Task: estimate the PBEsol ΔSCF on r2SCAN+rVV10 geometries result for a Cl atom (in Cl2MoO; bonded to Mo, and to Ti of the surface; Cl-Mo 2.41 Å, Cl-surface Ti 2.46 Å) of reacted MoOCl4 (split into Cl2Mo (on Si and Ti), O (on Si and Ti) and 2 × Cl (on Ti)) on bare TiSi₂ (001) substrate (C54 phase) (coverage 0.64 × 10¹⁴ cm⁻²) (remark: not checked against measurements; the thin slab distorts; the surface is metastable, as it has a lower form; other products may be lower).
Answer: BE(Cl 2p3/2) + Φ(adsorbate-free surface) − BE(Cl 2p3/2, Cl bonded to Mo in MoOCl₄ gas) -2.94 eV

Task: estimate the ωB97M-V//r2SCAN+rVV10 result for the reaction O-H* + Si2Cl6 → O-Si(SiCl3)Cl2* + HCl (first ligand exchange; SiCl3 = trichlorosilyl) on hydroxylated hexagonal La₂O₃(0001) surface with 10.0 OH/nm² (slab model with a 1.20 nm² lateral cell) (remark: not checked against measurements).
Answer: pre-reaction adsorption energy, negative when bound -2.68 eV, E(separated products) − E(separated reactants) -1.56 eV and E_rxn at the most stable site found (separated products vs. separated reactants) -2.24 eV

Q: What does HSE06-D3(BJ)//r2SCAN+rVV10 give for the reaction Ga* + F* + H(Me2amd)(g) → Ga(Me2amd)* + HF(g) (Me2amd = N,N'-dimethylacetamidinate) at a top Ga atom (originally bonded to 6 F) on GaF₃(011̄2) surface at a six-coordinate site (periodic surface cell, 2.01 nm² in area) (remark: not checked against measurements)?
A: The ligand-uptake reaction energy is -1.48 eV.

Task: estimate the DFT (PBEsol) result for the band of the C-H stretch of CH2 bonded to C and N (the 3rd highest in wavenumber of 3 such; 2 modes per cell) at the reacting site after the step O-H* + SiMe3(NC4H8) → O-SiMe2(NC4H8)* + CH4 on α-cristobalite SiO2(101) with 4.9 single silanols per nm² (1.6 nm² cell) (remark: not checked against measurements; the product may have lower forms).
Answer: infrared intensity I⊥ (per cell, field perpendicular to the surface plane) 30 km/mol

Task: estimate the DFT (r2SCAN) result for a defect pair of boron substituting for silicon and phosphorus substituting for silicon (B_Si–P_Si) in 4H-SiC (P6₃mc, hexagonal) (4H polytype, charge 0, Cs symmetry, local vibrational mode: the 3rd highest of 3 found about its light atoms, in a phonon gap) (remark: the defect has a further local mode, which wasn't calculated).
Answer: greater of the fractional contributions to the mode kinetic energy from the 2 C neighbours 1.76 Å away from the B of the defect 0.37, squared amplitude of the normalised mass-weighted eigenvector on a C atom 1.76 Å from the defect B, smaller of 2 such values 0.24 and fraction of the mode's kinetic energy localized on the defect's B atom 0.18

Task: estimate the r2SCAN+rVV10 result for La,Sc-codoped polar orthorhombic (Pca2_1) ZrO₂ with La on 6.25% and Sc on 6.25% of the cation sites and compensating vacancies on 3.12% of the O sites (0 GPa, one Zr₂₈La₂Sc₂O₆₂ quasirandom supercell, spatially uniform +P to −P switching, cross-plane oxygen motion through Pbcm) (remark: not checked against measurements; a more distorted form of the stress-free polar phase is lower).
Answer: energy barrier for polarization reversal 125.4 meV per formula unit, energy difference between the reversed and initial states at fixed dopant positions -8.0 meV per formula unit and half the switched polarization along c 68.0 μC cm⁻²

Task: estimate the DFT (r2SCAN) result for an O atom (bonded to 3 In; 3.56 Å from the defect) at interstitial H (charge -1; as a hydroxyl; nearest metals In at 2.5 Å, In at 2.7 Å, In at 2.9 Å, In at 2.9 Å and In at 3.1 Å) in In₂O₃ in the amorphous phase (remark: not checked against measurements; a learned potential made the glass; the structure isn't a minimum in HSE06; it may ionize in a larger cell; metals trap two of the electrons, and in HSE06 such forms are almost never as stable as charge +1; without the cell's charged background, about 0.2 eV higher per unit of positive charge; with the core hole its sign may differ).
Answer: initial-state O 1s core-level shift (CLS) from the mean O binding energy in the defect-free film -0.36 eV and O 1s binding energy shift in the initial-state approximation, relative to the same atom without the defect -0.11 eV

Q: What does hybrid DFT (HSE06) give for a defect pair of hafnium substituting for silicon and hafnium substituting for silicon (Hf_Si–Hf_Si) in beta-Si₃N₄ (P6₃/m, hexagonal) (charge -1, spin 1/2, about C1 symmetry, nucleus: Si with 4 N at 1.68 to 1.74 Å, 3.24 Å from the atom with the most spin) (remark: the isotropic part lacks core polarization)?
A: The ²⁹Si principal hyperfine coupling constant (smallest in magnitude) is -5.82 MHz, the intermediate-magnitude principal value of the ²⁹Si hyperfine tensor is -5.87 MHz and the largest-magnitude principal value of the ²⁹Si hyperfine tensor is -7.49 MHz.